Computed values

We ran HSE06-D3(BJ)//r2SCAN+rVV10 on the reaction BH3(g) → BH2* + H* (dissociative adsorption) at facing atoms of two dimer rows (bare Si and bare Si) on clean Si(001)-(2×1) (surface supercell of 2.36 nm²) (remark: not checked against measurements) and found that its reactant adsorption energy (negative if bound) is -1.35 eV.